Nb₂PtAg₃ in No. 25 by r2SCAN => volume 16.8 Å³ per atom